DFT results

Fe3As (space group P6_3/mmc, hexagonal)
functional: MACE-MPA-0 (machine-learned potential)
remark: without LO-TO splitting
highest-frequency Γ mode without LO–TO splitting: 196 cm⁻¹

Sn2HgBi2 (space group P4/mbm, tetragonal)
functional: DFT-PBEsol
remark: without LO-TO splitting
highest-frequency Γ mode without LO–TO splitting: 111 cm⁻¹